Simulation summary

When a (11-20) film of Mn2FeCo (about 7 Å thick, with Ti for the outermost Mn) is calculated with r²SCAN (remark: doubtful), the magnetic moment is 1.99 μB/atom.
When Co$_4$Ga$_3$Ge (110) (space group P4/mmm, tetragonal) (d$_{slab}$ = 6.0 Å) is calculated with DFT-LDA, the magnetic moment is 0.01 μB/atom.
When CoCuAl (100) (space group P2$_1$/m, monoclinic) (d$_{slab}$ = 15.4 Å) is calculated with r²SCAN, the magnetic moment is 0.57 μB/atom.
We ran AM05 on CoNiCu$_3$ (11$\bar{2}$0) (space group R3m, rhombohedral) (d$_{slab}$ = 3.7 Å) and found that its magnetic moment is 0.48 μB/atom.
We ran HISS on elpasolite K$_2$NaCrF$_6$ (110) (d$_{slab}$ = 5.8 Å) and found that its magnetic moment is 0.30 μB/atom.
We ran r²SCAN on NiAgCu$_5$ (space group R3m, rhombohedral) and found that its magnetic moment is 0.05 μB/atom.
We ran GGA-PBEsol on IrCo$_2$ (11$\bar{2}$0) (space group P$\bar{6}$m2, hexagonal) (d$_{slab}$ = 5.2 Å) (remark: not the ground state) and found that its magnetic moment is 1.31 μB/atom.
We ran GGA-PBEsol on Fe$_5$Co$_2$Pt$_2$Ni (110) (space group P4mm, tetragonal) (d$_{slab}$ = 5.7 Å) and found that its magnetic moment is 1.94 μB/atom.
When Al$_2$V$_2$O$_7$ (001) (space group C2/c, monoclinic) (d$_{slab}$ = 4.8 Å) is calculated with LDA+U, the magnetic moment is 0.18 μB/atom.
When an ultrathin sheet of HfZrVS$_6$ (space group P312, trigonal) (2 monolayers) is calculated with DFT-LDA, the magnetic moment is 0.11 μB/atom.
When PtNi$_2$ (space group I4$_1$/amd, tetragonal) is calculated with PBEsol+SOC, the magnetic moment is 0.51 μB/atom.
When CrPdAs (space group Pnma, orthorhombic) is calculated with vdW-DF, the magnetic moment is 1.01 μB/atom.
When RuCo$_2$Al (110) (space group Fm$\bar{3}$m, cubic) (d$_{slab}$ = 4.1 Å) is calculated with GGA-PBEsol, the magnetic moment is 0.70 μB/atom.
When Nb3CoC4 (space group Pm-3m) is calculated with HSE, the magnetic moment is 0.12 μB/atom.
We ran LAK on Be3Mn4Si3O12S (space group P-43n) (remark: not the ground state) and found that its magnetic moment is 0.87 μB/atom.
We ran HSE on the (110) facet of VO$_2$ (vanadium(IV) oxide) (space group Cmcm, orthorhombic) (d$_{slab}$ = 9.3 Å) and found that its magnetic moment is 0.33 μB/atom.
When L12 trinickel aluminide (311) (d$_{slab}$ = 6.4 Å) is calculated with r²SCAN, the magnetic moment is 0.23 μB/atom.
We ran r²SCAN on the (100) surface of Fe5Ga (space group C2/m) (10.3 Å film) and found that its magnetic moment is 2.23 μB/atom.
When a (001) surface slab of CoPt (thickness ≈ 7 Å, Pd substituted for the outermost Pt) is calculated with GGA-PBEsol, the magnetic moment is 1.04 μB/atom.
When Mn$_2$FeAl$_3$ (101) (space group P4/mmm, tetragonal) (d$_{slab}$ = 10.8 Å) is calculated with r²SCAN, the magnetic moment is 1.16 μB/atom.
When the (11-20) surface of SrRh2O6 (space group P-31m) (5.2 Å film) is calculated with r²SCAN+D3(BJ)-ATM, the magnetic moment is 0.00 μB/atom.
We ran HSEsol on Cs$_2$NaCrF$_6$ (space group Fm$\bar{3}$m, cubic) and found that its magnetic moment is 0.30 μB/atom.
We ran rVV10 on Cr$_2$PdTe$_6$ (space group P$\bar{3}$1m, trigonal) and found that its magnetic moment is 0.56 μB/atom.
When PtPdNi$_2$ (11$\bar{2}$0) (space group R3m, rhombohedral) (d$_{slab}$ = 4.0 Å) is calculated with r²SCAN, the magnetic moment is 0.69 μB/atom.
We ran rVV10 on Np$_2$Ni$_2$In (space group P4/mbm, tetragonal) (remark: not the ground state) and found that its magnetic moment is 1.40 μB/atom.
We ran GGA-PBEsol on MnIr$_3$ (space group Pm$\bar{3}$m, cubic) and found that its magnetic moment is 0.49 μB/atom.
When Ir$_4$Ni (space group C2/m, monoclinic) is calculated with GGA-PBEsol, the magnetic moment is 0.01 μB/atom.
We ran HSE on LaCo$_2$ (11$\bar{2}$0) (space group P6/mmm, hexagonal) (d$_{slab}$ = 3.9 Å) (remark: doubtful: the cells may be in different spin or electronic states, so their differences needn't come from the stated change) and found that its magnetic moment is 1.00 μB/atom.
We ran SOGGA on Mn$_2$FeGa (110) (space group Fm$\bar{3}$m, cubic) (d$_{slab}$ = 8.2 Å) and found that its magnetic moment is 1.92 μB/atom.
When RbMnVCl$_6$ (11$\bar{2}$0) (space group P312, trigonal) (d$_{slab}$ = 12.6 Å) is calculated with r²SCAN+rVV10, the magnetic moment is 0.78 μB/atom.
We ran GGA-PBEsol on CoNi$_3$ (110) (space group P4/mmm, tetragonal) (d$_{slab}$ = 3.5 Å) and found that its magnetic moment is 0.99 μB/atom.
We ran AM05 on beta-RbCrCl$_3$ (remark: not the ground state) and found that its magnetic moment is 0.80 μB/atom.